Calculated properties

SiI4 on Si(100)-(2×1) where every dimer carries one OH on one atom and one H on the other, the OH always on the same side of the row (adsorbed without dissociation, 0.85/nm²) was studied in RPBE-D3//r2SCAN+rVV10 (remark: not checked against measurements), where its adsorption energy E_ads (negative = exothermic) equals -0.63 eV.
pyrrolidine adsorbed on α-cristobalite SiO2(101) with 4.9 single silanols per nm² (adsorbed without dissociation, 0.61/nm²) was studied in rev-vdW-DF2//r2SCAN+rVV10 (remark: the same calculation in r2SCAN+rVV10 missed its lab check), where its adsorption energy E_ads (negative = exothermic) equals -0.99 eV.